Calculated properties

GGA-PBE predicts that In₂ScN₃ in #9 has a mean distance from In to its 4 nearest neighbours of 2.189 Å. GGA-PBE predicts that Al2InP2As in Cm has a mean distance from In to its 4 nearest neighbours of 2.573 Å and a mean distance from Al to its 4 nearest neighbours of 2.435 Å. GGA-PBE predicts that ordered Al₀.₅In₀.₅N in #8 has a mean distance from In to its 4 nearest neighbours of 2.181 Å. GGA-PBEsol predicts that In₂AlN₃ in #36 has a mean distance from In to its 4 nearest neighbours of 2.160 Å.